DFT results

| compound | space group | case | functional | remark | result |
|---|---|---|---|---|---|
| In3GaPSb3 | R3m | (11-20) surface, 8.8 Å film | r²SCAN | - | electron affinity 3.79 eV |
| Mn2Fe | C2/m | (100) surface plane, d_slab = 17.3 Å | HSE | - | calculated band gap 0.00 eV |
| La2Ni2In | P4/mbm | - | GGA-PBEsol | - | density of states within about 0.2 eV of the Fermi level 0.659 states/eV per atom |
| Cd5Zn2Te7 | R3m | neutral missing cadmium atom (v_Cd) (site 1 of 5), 42 atoms per supercell, pure elements as reference | HSE | doubtful: it includes the strain energy of another functional's geometry | formation energy 3.35 eV |
| HfTaNb | P3m1 | - | GGA-PBEsol | - | volume 18.7 Å³ per atom |
| WCl4 | C2/m | substitutional bromine on the chlorine site (Br_Cl) (site 1 of 3), sublattice concentration 1/24 | r²SCAN+rVV10 | - | lattice constant a 11.79 Å; lattice constant b 6.450 Å; lattice constant c 8.111 Å; mean distance from the doped site to its 2 nearest neighbours 2.486 Å; change in volume per atom 0.968 % |
| CdHg2Zn2Se5 | R3m | - | r²SCAN | - | calculated band gap 0.29 eV |
| Sc2ZnAl3 | Pmm2 | neutral missing zinc atom (v_Zn), simulation box of 36 atoms | TM | - | density of states within about 0.4 eV of the Fermi level 0.544 states/eV per atom |
| Ag6Cu | R-3m | neutral copper interstitial (Cu_i), supercell size: 28 atoms, chemical potential limit: Ag-rich | GGA-PBEsol | - | formation energy 1.88 eV |
| TaWReS6 | Cm | two-dimensional structure, 1 ML | r²SCAN | doubtful: it includes the strain energy of another functional's geometry | formation energy -0.97 eV per atom |
| FeSi-type CoSi | - | substitutional molybdenum on the cobalt site (Mo_Co), sublattice concentration 1/16 | HSE | - | calculated gap between filled and empty levels 0.000 eV |
| TiHfTaSe6 | Cm | two-dimensional structure, 1 ML | TASK | - | density of states within about 0.2 eV of the Fermi level 0.380 states/eV per atom |